1. BaNiSi (Cmce, no. 64), (001) face, 3.8 Å film: r2SCAN+rVV10 electron affinity χ 3.86 eV